the reaction NH3* → NH2* + H* on Al/Rh-terminated RhAl(110); r2SCAN+rVV10//rev-vdW-DF2 (remark: the same calculation in rev-vdW-DF2 missed its lab check); Ea from the adsorbed reactant: 1.28 eV; transition-state energy relative to the gas-phase reactant: 0.27 eV
3C-SiC, Y atom occupying a Si lattice site (YSi), net charge -1 e; DFT (r2SCAN); onsite force constant Φii of the yttrium atom along any direction: 22.2 eV/Å²
amorphous HfAl2O5, reaction Al-O + HF → Al-F + H-O of one molecule with one Al-O bond, at one 1.88 Å bond picked for a low product, with the attacked Al bonded to 6 O, and the leaving O to 3 Al at angles of 89° and 120° to the bond, in the product; r2SCAN+rVV10 (remark: a learned potential made the glass; other bonds change too; the molecule falls apart with no barrier); distance between the attacked Al and the leaving O: 4.10 Å; Al(attacked)–F(molecule) distance: 1.79 Å; r(F_mol···H_transferred): 2.52 Å; leaving O–transferred H separation: 0.99 Å
reaction Cu(cyclo[CCHCHCHCH])* → Cu* + cyclo[CCHCHCHCH]* on Al-terminated θ-CuAl2(001); rev-vdW-DF2 (remark: the saddle has no imaginary mode on a rigid slab; the surface itself rearranges); Cu-C bond length in the transition state (breaking bond): 2.59 Å; total net Bader charge of the adsorbed species in the TS geometry: -2.51 e; zero-point energy correction to the forward activation energy: 0.00 eV
H2O adsorbed on bare NiAl(110), coverage 1.08 per nm², intact; r2SCAN+rVV10 (remark: this method missed its lab check); adsorption energy E_ads (negative = exothermic): -0.64 eV
OH-terminated α-cristobalite SiO₂(101) with 4.9 single Si-OH groups per nm², band of the bend of OH bonded to Si (mixed with the Si-O stretch of OH bonded to Si; 6 modes per cell) at the reacting site after the step O-H* + MoOCl4 → O-MoOCl3* + HCl, 1.6 nm² supercell; DFT (PBEsol) (remark: not checked against measurements; the product may have lower forms); out-of-plane IR intensity per cell: 140 km/mol
wurtzite AlN with B on 8.33% of the cation sites, stress-free, one quasi-random Al44B4N48 cell; DFT (r2SCAN); ε⊥^S (static, E ⊥ c): 8.18; low-frequency dielectric constant for E ∥ c, clamped cell: 9.65
In-Ga-Zn oxide (amorphous, 1:1:4 metal atomic ratio), 48 Zn atoms, non-defective cell, melt-quench realization 4; DFT (r2SCAN) (remark: not checked against measurements; a learned potential made the glass); mean initial-state Zn 1s BE shift of the 42 atoms with 4 O nearest neighbors (vs. the overall Zn mean): 0.00 eV; mean initial-state Zn 1s BE shift of the 6 atoms with 5 O nearest neighbors (vs. the overall Zn mean): 0.02 eV
copper incorporated at one Si lattice site 2.7 Å beneath the IrSi(011) surface (Si-terminated), cell edges b₀ < a₀ < c₀; rev-vdW-DF2 (remark: this method missed its lab check on pure metals); formation energy of substitutional Cu on the Si site (referenced to the elemental solids): 2.71 eV; solute segregation energy (zero at the corresponding site 4.5 Å deep, negative where this site is more stable): 0.17 eV
diamond (C), substitutional Cl atom (ClC), charge +2, spin 1/2, about C3v symmetry, nucleus: C with 4 C at 1.51 to 1.55 Å, 4.29 Å from the atom with the most spin, mean of 3 alike; r2SCAN on HSE06 geometries; local spin population from Voronoi analysis: 0.006 electrons
Y substituting for Hf at the 180° domain wall on (010) in ferroelectric orthorhombic (Pca2_1) HfO₂, Pbca-type wall (tetragonal X2⁻ mode changes sign, polar layers in register), net charge -1, defect at fractional position (0, 0, 0) of the nonpolar parent, wall area 53 Å² per defect, wall migration by the shift-across path (O crosses the cation plane); PBEsol on r2SCAN+rVV10 geometries (remark: not checked against measurements); energy barrier for moving the defect-free domain wall over the same wall area: 0.806 eV
a 3-layer stack of WSe2 in AbA BcB CaC stacking, sites lettered from the bottom, anions in capitals; HSE06 on r2SCAN+rVV10 geometries (remark: not checked against measurements); change in average atomic-site electrostatic potential from layer 1 to layer 2 (numbered from the bottom up): -36.8 mV; change in average atomic-site electrostatic potential from layer 2 to layer 3 (numbered from the bottom up): -51.0 mV
Ru (P63/mmc), Na migration by the vacancy mechanism, on Ru's site, paired with a vacancy of Ru; PBEsol on r2SCAN geometries (remark: not checked against measurements); migration barrier in all three dimensions: 2.32 eV; peak energy of the highest impurity–vacancy exchange step, measured from the most strongly bound impurity–vacancy pair: 0.42 eV; solute–vacancy binding energy (positive = attractive): 0.52 eV
P21/c monoclinic phase of Hf₀.₅Zr₀.₅O₂ with N dopants at 6.25% of anion sites and charge-neutralizing O vacancies at 3.12% of sites, fully relaxed Hf₁₆Zr₁₆O₅₈N₄ supercell, one special quasi-random structure; r2SCAN+rVV10 (remark: not checked against measurements); bulk modulus (Voigt–Reuss–Hill average): 215 GPa; GH: 98 GPa
Si₂₇C₁₈O₄₅H₅₄ supercell representing low-k OSG (SiCOH) with 2 terminal methyls per 3 Si, reaction Si-CH3 + H2O → Si-OH + CH4 of one molecule with one Si-CH3 bond, attack on Si bonded to 3 O and 1 C, cleaving one 1.84 Å bond to C that carries 3 H and 1 Si, at 107°, 112° and 113° to that bond, site chosen for low product energy; r2SCAN+rVV10 (remark: this method missed its lab check on reaction energies; the glass is a bond-switching model); reaction energy E_rxn (w.r.t. the isolated molecule and bare glass, by-product outgassed, negative if downhill): -1.35 eV
rock salt AlN with Er on 4.17% of the cation sites, stress-free, one quasi-random Al46Er2N48 cell; DFT (r2SCAN) (remark: not checked against measurements); unit-cell edge length a: 4.087 Å